Task: estimate the MACE-MPA-0 (machine-learned potential) result for BaAu<sub>5</sub>Zn [I-4m2, no. 119].
Answer: formation enthalpy -0.4 eV atom⁻¹

Task: estimate the DFT-r2SCAN result for Ni<sub>8</sub>Si [I4/mmm, no. 139].
Answer: formation enthalpy -0.2 eV atom⁻¹

Task: estimate the MACE-MPA-0 (machine-learned potential) result for Sc<sub>2</sub>AsSb [P4/mmm, no. 123].
Answer: formation enthalpy -1.1 eV atom⁻¹

Task: estimate the MACE-MPA-0+D3(BJ) (machine-learned potential) result for LiH<sub>3</sub>NBr [P2<sub>1</sub>, no. 4].
Answer: formation enthalpy -1.0 eV atom⁻¹